Task: estimate the r2SCAN result for ReIrO<sub>6</sub> (R-3).
Answer: G-modulus 94.1 GPa and Young's modulus 190 GPa

Task: estimate the r2SCAN+U result for NiLiO<sub>2</sub> (C2/m).
Answer: G-modulus 83 GPa and Young's modulus 207 GPa

Q: What does r2SCAN give for Ir<sub>3</sub>Sc (P4/mmm)?
A: The G-modulus is 139 GPa and the Young's modulus is 354 GPa.

Q: What does r2SCAN give for Be<sub>11</sub>Fe<sub>6</sub>Y<sub>2</sub> (R-3m) (spin polarization neglected)?
A: The G-modulus is 86 GPa and the Young's modulus is 214 GPa.

Q: What does r2SCAN give for trigonal K<sub>2</sub>GeF<sub>6</sub>?
A: The G-modulus is 16 GPa and the Young's modulus is 43 GPa.

Q: What does PBE give for L12 ZrIr3 (Pm-3m)?
A: The G-modulus is 151.4 GPa and the Young's modulus is 383 GPa.

Task: estimate the r2SCAN result for paraelectric Al<sub>2</sub>BaO<sub>4</sub>.
Answer: G-modulus 40.1 GPa and Young's modulus 105 GPa

Task: estimate the r2SCAN+rVV10 result for PbSrBa (Pnma).
Answer: G-modulus 15.6 GPa and Young's modulus 38.9 GPa